DFT results

Calculations on ordered Ta0.25Nb0.75C (P-6m2) with PBE (remark: doubtful) yield a near-Fermi-level density of states (DOS, window half-width ≈ 0.2 eV) of 0.431 states/eV per atom.
With PBEsol, we obtain for a 2D form of FeI2 a near-Fermi-level density of states (DOS, window half-width ≈ 0.2 eV) of 1.132 states/eV per atom, an electron spin polarization in an energy window around E_F of -97.49 % and a largest on-site spin moment of 3.358 μ_B.
With r2SCAN, we obtain for CoNiAs2 (P-3m1) (-2.4% uniaxial strain along [11-20]) a near-Fermi-level density of states (DOS, window half-width ≈ 0.2 eV) of 0.637 states/eV per atom and an average v_F of 4.466 10⁵ m/s.
Calculations on ZrSiO4 (P4/mmm) with PBE (remark: doubtful) yield a near-Fermi-level density of states (DOS, window half-width ≈ 0.2 eV) of 0.026 states/eV per atom.
Calculations on PtCoGeSi (P21/m) with PBEsol yield a near-Fermi-level density of states (DOS, window half-width ≈ 0.2 eV) of 0.209 states/eV per atom.
Calculations on CuAl2 (I4/mmm) (+1.2% biaxial strain in the (001) plane) with PBEsol yield a near-Fermi-level density of states (DOS, window half-width ≈ 0.2 eV) of 0.360 states/eV per atom, an average v_F of 11.28 10⁵ m/s, a strain energy of 2.226 meV per atom and a mean in-plane stress σ_∥ (positive = tensile) of 2.177 GPa.
With PBE+SOC, we obtain for Pb2HgSe2Te (Immm) (remark: doubtful) a near-Fermi-level density of states (DOS, window half-width ≈ 0.2 eV) of 0.288 states/eV per atom.
With r2SCAN, we obtain for NbTaSe2Te2 (P-6m2) (at 3 GPa) a near-Fermi-level density of states (DOS, window half-width ≈ 0.2 eV) of 1.006 states/eV per atom.
Calculations on AsSe (Fm-3m) with MS2 (remark: doubtful) yield a near-Fermi-level density of states (DOS, window half-width ≈ 0.2 eV) of 0.641 states/eV per atom and an average v_F of 12.77 10⁵ m/s.
With LAK, we obtain for Sn2CSi (P3m1) a near-Fermi-level density of states (DOS, window half-width ≈ 0.2 eV) of 0.099 states/eV per atom.
With PBE, we obtain for φ-AgIn2 (I4/mcm) (+3.6% biaxial strain in the (100) plane, other dimensions held) a near-Fermi-level density of states (DOS, window half-width ≈ 0.2 eV) of 0.438 states/eV per atom and a mean in-plane stress σ_∥ (positive = tensile) of 3.160 GPa.
With AM05, we obtain for VNbC2 (P-6m2) (-3% biaxial strain in the (0001) plane) a near-Fermi-level density of states (DOS, window half-width ≈ 0.2 eV) of 0.928 states/eV per atom, an average v_F of 2.759 10⁵ m/s and a largest on-site spin moment of 0.001 μ_B.
With WC+SOC, we obtain for Te (Pm-3m) (-3% [110] uniaxial strain, lateral dimensions fixed) a near-Fermi-level density of states (DOS, window half-width ≈ 0.2 eV) of 0.564 states/eV per atom and an average v_F of 14.47 10⁵ m/s.
Calculations on NiFe (P-6m2) (ε_[1-100] = -0.8%, uniaxial) with PBE yield a near-Fermi-level density of states (DOS, window half-width ≈ 0.2 eV) of 0.879 states/eV per atom, an average v_F of 3.281 10⁵ m/s, an electron spin polarization in an energy window around E_F of -58.03 %, a largest on-site spin moment of 2.514 μ_B, a strain energy of 0.512 meV per atom and a longitudinal stress in uniaxial tension (+) or compression (−) of -1.535 GPa. Experimentally, unstrained Fe0.5Ni0.5 (alloy, Fm-3m) has an ordered moment of 2.54 μB (single crystal, for Fe, 300 K, disordered, neutron scattering).
With PBEsol, we obtain for Pt2Ge (P63/mmc) (external pressure of 15 GPa) a near-Fermi-level density of states (DOS, window half-width ≈ 0.2 eV) of 0.629 states/eV per atom.
Calculations on VGe2Sb (R3m) (+2.4% equibiaxial strain in (0001)) with LDA yield a near-Fermi-level density of states (DOS, window half-width ≈ 0.2 eV) of 0.767 states/eV per atom, an average v_F of 2.416 10⁵ m/s, a strain energy of 8.891 meV per atom and a mean in-plane stress σ_∥ (positive = tensile) of 2.952 GPa.
Calculations on ZrS (P4/nmm) (-2.25% equibiaxial strain in (001)) with LDA yield a near-Fermi-level density of states (DOS, window half-width ≈ 0.2 eV) of 0.650 states/eV per atom.
With PW91, we obtain for PdCuPtSn (F-43m) a near-Fermi-level density of states (DOS, window half-width ≈ 0.2 eV) of 0.413 states/eV per atom and an average v_F of 8.489 10⁵ m/s.
Calculations on TiWRu3Ni3 (Pmm2) (+3% biaxial strain in the (100) plane) with PBEsol yield a near-Fermi-level density of states (DOS, window half-width ≈ 0.2 eV) of 0.970 states/eV per atom, a strain energy of 18.99 meV per atom and a mean in-plane stress σ_∥ (positive = tensile) of 7.200 GPa.
With PBEsol, we obtain for GaSbP2 (P-4m2) a near-Fermi-level density of states (DOS, window half-width ≈ 0.2 eV) of 0.492 states/eV per atom and an average v_F of 5.479 10⁵ m/s.
With PBE, we obtain for CoCu (P4/nmm) a near-Fermi-level density of states (DOS, window half-width ≈ 0.2 eV) of 0.911 states/eV per atom, an average v_F of 3.166 10⁵ m/s, an electron spin polarization in an energy window around E_F of -58.51 % and a largest on-site spin moment of 1.510 μ_B.
With revPBE, we obtain for FeCoPdNi (Pmmm) a near-Fermi-level density of states (DOS, window half-width ≈ 0.2 eV) of 0.661 states/eV per atom, an average v_F of 3.420 10⁵ m/s, an electron spin polarization in an energy window around E_F of -58.15 % and a largest on-site spin moment of 2.864 μ_B.
With PBEsol, we obtain for Y2GaP3 (P-6m2) (remark: doubtful) a near-Fermi-level density of states (DOS, window half-width ≈ 0.2 eV) of 0.304 states/eV per atom.
Calculations on LaTi2ScO6 (Cm) with LDA yield a near-Fermi-level density of states (DOS, window half-width ≈ 0.2 eV) of 0.370 states/eV per atom.
With PBEsol, we obtain for Ca2RuPbO6 (P4/mmm) a near-Fermi-level density of states (DOS, window half-width ≈ 0.2 eV) of 0.328 states/eV per atom, an electron spin polarization in an energy window around E_F of -81.17 % and a largest on-site spin moment of 1.579 μ_B.
Calculations on Ti3NiSi4 (Pmm2) (external pressure of 8 GPa) with PBE yield a near-Fermi-level density of states (DOS, window half-width ≈ 0.2 eV) of 0.562 states/eV per atom.
Calculations on WP2 (C2/m) with optB86b-vdW yield a near-Fermi-level density of states (DOS, window half-width ≈ 0.2 eV) of 0.292 states/eV per atom.
With PBE, we obtain for Ge5Sn (I-4m2) (remark: doubtful) a near-Fermi-level density of states (DOS, window half-width ≈ 0.2 eV) of 0.041 states/eV per atom.
Calculations on ZrAg2 (I4/mmm) with LDA+SOC yield a near-Fermi-level density of states (DOS, window half-width ≈ 0.2 eV) of 0.538 states/eV per atom and an average v_F of 2.521 10⁵ m/s.
Calculations on MnAu2 (I4/mmm) with PBE yield a near-Fermi-level density of states (DOS, window half-width ≈ 0.2 eV) of 0.331 states/eV per atom, an electron spin polarization in an energy window around E_F of -6.49 % and a largest on-site spin moment of 3.879 μ_B. Measurements on it find an ordered moment of 3.04 μB (tetragonal, for Mn, 290 K).
Calculations on PdNi3Ge4 (Pm) with r2SCAN yield a near-Fermi-level density of states (DOS, window half-width ≈ 0.2 eV) of 0.274 states/eV per atom.
With PBEsol, we obtain for hcp Pd (P63/mmc) a near-Fermi-level density of states (DOS, window half-width ≈ 0.2 eV) of 2.358 states/eV per atom.